1. CsCl-type MnPd, (110) slab, 8.7 Å slab: DFT (PBEsol) (remark: not the ground state) surface energy 1.58 J/m2
2. MoC (P6₃/mmc, hexagonal), (101̄0) slab, 5.0 Å slab: DFT (PBE) surface energy 2.35 J/m2
3. beta-Si₃N₄, (0001) slab, 7.3 Å slab: revPBE+D3 (remark: doubtful: it includes the strain energy of another functional's geometry) surface energy 2.94 J/m2 [lab value: Si3N4 (phase not stated): mean surface energy 1.8 J/m² (clean powder)]
4. WMoGeSi₃ (Amm2, orthorhombic), (010) slab, 9.1 Å slab: r2SCAN meta-GGA surface energy 2.19 J/m2
5. CdZnS2 (P3m1), (11-20) surface, 3.9 Å film: PET-OMat-S (machine-learned potential) surface energy 0.25 J/m2
6. rock-salt TiC, (001) slab, 6.4 Å slab: DFT (PBE) surface energy 1.74 J/m2 [lab value: TiC (Fm-3m): mean surface energy 1.19 J/m² (polycrystal)]
7. R-Nb₂O₅ (C2/m, monoclinic), (100) slab, 12.9 Å slab: DFT (PBEsol) surface energy 0.73 J/m2
8. MgIn₂ (C2/m, monoclinic), (010) slab, 8.7 Å slab: DFT (PBEsol) surface energy 0.67 J/m2
9. ferroelectric NaNO₂, (110) slab, 14.8 Å slab: r2SCAN meta-GGA surface energy 0.17 J/m2
10. Fe2P-type Pt₂Ge (P6̄2m, hexagonal), (101̄0) slab, 11.8 Å slab: DFT (PBE) surface energy 1.24 J/m2
11. Mo3B2 (P4/mbm), (100) surface, 9.0 Å film: DFT-LDA (remark: doubtful: it includes the strain energy of another functional's geometry) surface energy 3.68 J/m2
12. orthorhombic Ni₂Ge, (001) slab, 10.9 Å slab: PET-OMat-S (machine-learned potential) surface energy 1.62 J/m2
13. Zr₂NbN₃ (Immm, orthorhombic), (010) slab, 4.5 Å slab: DFT (PBEsol) (remark: doubtful: it includes the strain energy of another functional's geometry) surface energy 1.62 J/m2
14. monoclinic WP₂, (100) slab, 11.2 Å slab: DFT (PBE) surface energy 1.51 J/m2
15. Mg₃Cd (Pm3̄m, cubic), (111) slab, 5.1 Å slab: DFT (PBEsol) surface energy 0.63 J/m2
16. Na4SnS4 (P-421c), (001) surface, 3.5 Å film: r2SCAN meta-GGA (remark: doubtful: it includes the strain energy of another functional's geometry) surface energy 0.37 J/m2
17. Zr₃CN₂ (Immm, orthorhombic), (001) slab, 14.6 Å slab: DFT (PBEsol) surface energy 2.66 J/m2
18. Zr₃Ta₂C₅ (R3̄m, rhombohedral), (100) slab, 11.2 Å slab: DFT (PBE) surface energy 4.02 J/m2
19. In3Al2P3As2 (Cm), (010) surface, 4.1 Å film: DFT (PBE) (remark: doubtful: it includes the strain energy of another functional's geometry) surface energy 0.52 J/m2
20. M'-type YTaO₄, (010) slab, 5.4 Å slab: DFT (PBE) (remark: doubtful: it includes the strain energy of another functional's geometry) surface energy 0.55 J/m2
21. MoB (I41/amd), (110) surface, 5.5 Å film: DFT-LDA surface energy 3.41 J/m2
22. nantokite (CuCl), (110) slab, 13.1 Å slab: PET-OMat-S (machine-learned potential) surface energy -0.08 J/m2
23. NiAl (R3̄m, rhombohedral), (112̄0) slab, 5.4 Å slab: DFT (PBEsol) surface energy 1.89 J/m2
24. hexagonal perovskite CsMgCl₃, (112̄0) slab, 11.2 Å slab: PET-OMAD-S (machine-learned potential) surface energy 0.15 J/m2
25. Ag₃In (P6̄m2, hexagonal), (112̄0) slab, 7.7 Å slab: PET-MAD-S 1.6 (machine-learned potential) surface energy 0.73 J/m2
26. face-centered cubic Pd, (001) slab, 5.9 Å slab: MEAM (force field) surface energy 1.74 J/m2 [lab value: Pd (fcc, Fm-3m): mean surface energy 2.1 J/m²]
27. HfZrN (Pmn2₁, orthorhombic), (100) slab, 6.6 Å slab: r2SCAN+SOC (remark: doubtful: it includes the strain energy of another functional's geometry) surface energy 2.42 J/m2
28. RbScO2 (R-3m), (11-20) surface, 8.0 Å film: PET-MAD-S 1.6 (machine-learned potential) surface energy 0.94 J/m2
29. IrPdSi₂ (Pmn2₁, orthorhombic), (100) slab, 3.5 Å slab: DFT (PBE) (remark: doubtful: it includes the strain energy of another functional's geometry) surface energy 1.43 J/m2
30. Sn₃CGe₂ (P3m1, trigonal), (112̄0) slab, 8.3 Å slab: PET-MAD-S 1.6 (machine-learned potential) surface energy 0.65 J/m2
31. FeCoPd (I4mm, tetragonal), (100) slab, 5.8 Å slab: DFT (PBE) surface energy 1.62 J/m2
32. Ga₂AlNAs₂ (I4̄m2, tetragonal), (100) slab, 7.5 Å slab: DFT (PBEsol) surface energy 0.62 J/m2